Computed values

MgCu4P2 (P4_2/mnm, tetragonal), (001) biaxial strain, ε = -1.6% | SevenNet-0 (machine-learned potential) (remark: without LO-TO splitting) | top zone-centre optical mode: 358 cm^-1
L12 Pt3Cd | DFT-PBEsol (remark: without LO-TO splitting) | top zone-centre optical mode: 195 cm^-1
Hf4Cr (I4/m, tetragonal), cell parameters taken from Hf4W | DFT-r2SCAN | lowest optical-branch frequency at the BZ center (negative for an imaginary mode): 24.83 cm^-1
gold(III) phosphate (I-4, tetragonal) | PET-MAD-S 1.6 (machine-learned potential) | K0: 68 GPa
CaLa2ZrO6 (R3) | DFT-HSE06 (remark: doubtful) | direction-averaged hole mass mh (harmonic mean): 2.255 m0
3R-WS2 (R3m), +1.2% uniaxial strain along [1-100] | HSE06+D3(BJ) | calculated bandgap: 1.5 eV; vs experiment: unstrained WS2 (3R, R3m): optical gap = 2.07 eV
ZrTiPd2Cu2In2 (P-4m2) | DFT-r2SCAN | unit-cell parameter a: 4.509 Å | c: 6.460 Å | ρ: 8.959 g/cc | average nearest-neighbor distance: 2.746 Å
YScAl2N4 (C2/m, monoclinic), (001) biaxial strain, ε = +1.5% | DFT-r2SCAN | calculated smallest direct gap: 2.064 eV
Ge2SiC (P-4m2, tetragonal), under 6 GPa | GFN1-xTB (tight binding) | calculated bandgap: 0.0 eV
ordered Ga0.75Al0.25As0.25Sb0.75 (Cm, monoclinic) | DFT-PBEsol | lowest optical-branch frequency at the BZ center (negative for an imaginary mode): 45.32 cm^-1
ordered Sn0.2Si0.8C (P3m1, trigonal) | DFT-r2SCAN | formation enthalpy: 0.0 eV per atom
NbTa2Mo3 (Amm2) | PET-OMAD-S (machine-learned potential) (remark: without LO-TO splitting) | top zone-centre optical mode: 239 cm^-1
Y2Ni2Cu (Immm, orthorhombic) | PET-OMat-S (machine-learned potential) | lowest optical-branch frequency at the BZ center (negative for an imaginary mode): 110.7 cm^-1
Cu2HgGeSe2Te2 (Fmm2, orthorhombic), (010) biaxial strain, ε = +0.8% | PET-OMAD-S (machine-learned potential) | volume: 26 A^3/atom
TaWTi (Amm2, orthorhombic) | DFT-PBEsol | formation enthalpy: 0.0 eV per atom
C54 TiSi2 (Fddd), -1.2% uniaxial strain along [100] | DFT-HSE06 | lowest optical-branch frequency at the BZ center (negative for an imaginary mode): 199.3 cm^-1